YNiGe (Pnma), Y-site La (La_Y), substitution level 1/8 / r2SCAN meta-GGA / substitution energy 0.64 eV
Ba₃Ag₈Ga₃ (P1̄), Ba-site La (La_Ba) (17-fold site), substitution level 1/6 / HSE06 hybrid DFT / substitution energy -0.74 eV
ordered CdS₀.₂Te₀.₈ (Cm), neutral Te vacancy (V_Te) (site 4 of 4), 30-atom supercell, referenced to the pure elements / r2SCAN meta-GGA / defect formation energy 2.88 eV
Cd₃S₂Te (P6₃mc), (101̄0)-oriented surface, t_film = 7.4 Å / HISS / ionization potential 5.86 eV